At the r²SCAN+rVV10 level, the reaction O-H* + Ru(EtCp)2 → O-Ru(EtCp)* + EtCpH (Ru(EtCp)2 = bis(ethylcyclopentadienyl)ruthenium) on amorphous Ta2O5 with 4.7 OH per nm² (1.27 nm² cell) (remark: one patch of a glass that a learned potential made; the slab has a lower form) shows a length of the new Ru-O bond in the product of 2.09 Å.
According to r²SCAN+rVV10, the reaction Ru(dmbd)(CO)3 → Ru(dmbd)(CO)2* + CO (Ru(dmbd)(CO)3 = tricarbonyl(2,3-dimethylbutadiene)ruthenium) on β-Si3N4(0001) with 6.0 OH and 6.0 NH per nm² (1.50 nm² cell) (remark: the slab has a lower form) has a length of the new Ru-O bond in the product of 2.35 Å.
According to r²SCAN+rVV10, the reaction O-H* + Ru(EtCp)(NC4H4) → O-Ru(NC4H4)* + EtCpH (Ru(EtCp)(NC4H4) = (ethylcyclopentadienyl)(pyrrolyl)ruthenium) on amorphous WO₃ with an OH density of 4.1 nm⁻², as a model of native W oxide (lateral cell area: 1.46 nm²) (remark: one patch of a glass that a learned potential made) has a length of the new Ru-O bond in the product of 2.02 Å.
At the r²SCAN+rVV10 level, the reaction Ru(chd)(CO)3 → Ru(chd)(CO)2* + CO (Ru(chd)(CO)3 = tricarbonyl(1,3-cyclohexadiene)ruthenium) on amorphous Al₂O₃ surface with an OH density of 7.2 nm⁻² (lateral cell area: 1.11 nm²) (remark: one patch of a glass that a learned potential made; other bonds change too; the slab has a lower form) shows a length of the new Ru-O bond in the product of 2.25 Å.
According to r²SCAN+rVV10, the reaction Ru(dmpd)2 → Ru(dmpd)* + dmpd* (Ru(dmpd)2 = bis(2,4-dimethylpentadienyl)ruthenium) on amorphous HfO2 with 6.7 OH per nm² (1.19 nm² cell) (remark: one patch of a glass that a learned potential made; other bonds change too) has a length of the new Ru-O bond in the product of 2.10 Å and a length of the new C-Hf bond in the product of 2.62 Å.
At the r²SCAN+rVV10 level, the reaction Ru(C6H6)(chd) → Ru(C6H6)* + chd (with further changes of bonds; Ru(C6H6)(chd) = (benzene)(1,3-cyclohexadiene)ruthenium) on methylated amorphous SiO₂ with 2.8 Si-CH₃/nm² and 1.4 OH/nm² (model of SiOCH) (lateral cell area: 1.45 nm²) (remark: one patch of a glass that a learned potential made; other bonds change too; the slab may have a lower form) shows a length of the new Ru-O bond in the product of 1.96 Å.
According to r²SCAN+rVV10, the reaction Ru(cymene)(chd) → Ru(cymene)* + chd (Ru(cymene)(chd) = (1,3-cyclohexadiene)(p-cymene)ruthenium) on amorphous TiO₂ surface with an OH density of 4.1 nm⁻² (lateral cell area: 1.46 nm²) (remark: one patch of a glass that a learned potential made) has a length of the new Ru-O bond in the product of 2.09 Å.
At the r²SCAN+rVV10 level, the reaction Ru(dmbd)(CO)3 → Ru(dmbd)(CO)2* + CO (Ru(dmbd)(CO)3 = tricarbonyl(2,3-dimethylbutadiene)ruthenium) on hydroxylated (1̄11) surface of monoclinic ZrO₂, with 4.5 bridging OH groups per nm² (lateral cell area: 1.33 nm²) shows a length of the new Ru-O bond in the product of 2.22 Å.